With r²SCAN, we obtain for BaAgInSn2 in I4mm a V_zz(Ba) of 2.31 ×10²¹ V/m², an asymmetry parameter of the electric field gradient at Ba of 0.00, a magnitude of the Ba quadrupole coupling constant of 13.2 MHz, a highest NQR transition frequency for Ba of 6.60 MHz, a V_zz(Ag) of -2.53 ×10²¹ V/m² and an asymmetry parameter of the electric field gradient at Ag of 0.00.

Calculations on yttrium iridium phosphide (YIr2P2) in P4/nmm, #129 with r²SCAN yield a nearest-neighbour Ir–P distance of 2.33 Å and a nearest-neighbour Y–P distance of 3.08 Å.

With r2SCAN+rVV10, we obtain for La4RhPSe2 in P2/m, #10 a PDOS(E_F) of lanthanum 5d orbitals per eV per atom of La of 1.23, a PDOS(E_F) of lanthanum 4f orbitals per eV per atom of La of 0.11, a PDOS(E_F) of rhodium 4d orbitals per eV per atom of Rh of 0.41, a PDOS(E_F) of phosphorus 3p orbitals per eV per atom of P of 0.11 and a PDOS(E_F) of selenium 4p orbitals per eV per atom of Se of 0.055.

Calculations on ordered Cs0.6Na0.4I in Immm, #71 with r2SCAN+rVV10 yield a mean atoms-in-molecules (AIM) charge on Cs of 0.81 e, a mean atoms-in-molecules (AIM) charge on Na of 0.86 e and a mean atoms-in-molecules (AIM) charge on I of -0.83 e.

Calculations on magnesium rhodium silicide (Mg2Rh4Si3) in Cmce, #64 with r²SCAN yield a width of the hyperbolic frequency range of 0.00 eV and an average interband ε₂ between 800 and 2500 nm of 40.

With r2SCAN+rVV10, we obtain for NbOIBr2 in C2 a shear elastic modulus of 12.3 GPa, a Young's modulus of 30.2 GPa, a Poisson's ratio of 0.23, a ρ_calc of 4.75 g cm⁻³, a hydrostatic bulk modulus of 16.1 GPa and a universal anisotropy factor A_U of 1.5.

With r²SCAN, we obtain for vanadium chromium silicide (VCrSi4) in C2/m, #12 an imaginary part of the interband dielectric function at 0.5 eV of 22, an imaginary part of the interband dielectric function at 0.75 eV of 17, an imaginary part of the interband dielectric function at 1 eV of 12, an imaginary part of the interband dielectric function at 1.25 eV of 11, an imaginary part of the interband dielectric function at 1.5 eV of 11 and an imaginary part of the interband dielectric function at 2 eV of 10.

With HSE, we obtain for Sr6BiSb2P in P21/c, #14 a calculated bandgap of 1.20 eV.

With r2SCAN+rVV10, we obtain for C14H14B2N2O12Pt in P-1 a V_zz(N) of 1.87 ×10²¹ V/m², an asymmetry parameter of the electric field gradient at N of 0.81, a magnitude of the N quadrupole coupling constant of 0.926 MHz, a highest NQR transition frequency for N of 0.882 MHz, a V_zz(B) of 2.97 ×10²¹ V/m² and an asymmetry parameter of the electric field gradient at B of 0.27.

With r²SCAN, we obtain for strontium protactinium zirconium nitride (Sr3Pa2ZrN6) in C2/m, #12 a wavelength of the dip in R(λ) of 670 nm and a minimum reflectance of the dip of 15 %.

With r²SCAN, we obtain for rubidium copper gold hydride (Rb2CuAuH6) in I4/mmm, #139 an occupation n_1s per H atom of 1.4 and a centroid of the occupied H 1s PDOS (E_VBM = 0) of -3.80 eV.

Calculations on calcium platinum phosphide (CaPtP) in P213, #198 with r²SCAN yield a PDOS(E_F) of calcium 3d orbitals per eV per atom of Ca of 0.15, a PDOS(E_F) of platinum 5d orbitals per eV per atom of Pt of 0.13 and a PDOS(E_F) of phosphorus 3p orbitals per eV per atom of P of 0.17.